DFT results

At the PBEsol+SOC level, the Si$_{Ga}$ defect in InGeGaTe$_{3}$ in P3m1 (1 in 4) (remark: doubtful) shows a density of states N(E) averaged over approximately E$_{F}$ ± 0.4 eV of 0.364 states/eV per atom.